First-principles data

Boltzmann equation in r2SCAN+U gives SrBiFeTiO6 (space group R3) (remark: without scattering by spins) a lattice thermal conductivity anisotropy κ$_{max}$/κ$_{min}$ at 300 K (r2SCAN+U, BTE) of 1.04, a smallest eigenvalue of the κ$_{lat}$ tensor (r2SCAN+U, T = 300 K) of 2.72 W/(m·K) and an average lattice thermal conductivity at 300 K from the Boltzmann transport equation with r2SCAN+U of 2.79 W/(m·K).

DFT (r2SCAN) predicts that AsCr (11$\bar{2}$3) (space group P6$_3$/mmc) has a surface energy σ of 1.38 J m⁻².